First-principles data

compound, symmetry, theory, maximum local magnetic moment [μ_B], magnetisation μ0M [T], energy of the lowest non-ferromagnetic order relative to the ferromagnetic state [meV per magnetic atom]
monoclinic Fe4Bi3YO12, "Pm, #6", r²SCAN+U, 3.79, 0.00, -146